Simulation summary

We ran rev-vdW-DF2 on the reaction Ru(tmm)* + O* → Ru(CH2C(CH)CH2)* + OH* on Ru(10-11) (tmm: trimethylenemethane) and found that its d_TS(C-H), breaking bond is 1.48 angstrom, its transition-state H–O distance for the bond being formed is 1.20 angstrom, its rigid-slab imaginary frequency at the first-order saddle point, given as a positive number is 1471 cm⁻¹, its Bader charge on the adsorbate in the transition state (net) is -1.08 e and its zero-point vibrational energy correction to the forward reaction barrier is -0.18 eV.